2H-MoTe$_{2}$, Na atom occupying a Mo lattice site (NaMo) / DD-RSH-CAM (remark: this charge state isn't settled) / nearest-neighbour Na–Te distance, charge state 0: 2.87 angstrom / Na off-site displacement, q = 0: 0.17 angstrom / nearest-neighbour Na–Te distance, charge state -1: 2.85 angstrom / Na off-site displacement, q = -1: 0.17 angstrom / nearest-neighbour Na–Te distance, charge state -2: 2.84 angstrom / Na off-site displacement, q = -2: 0.18 angstrom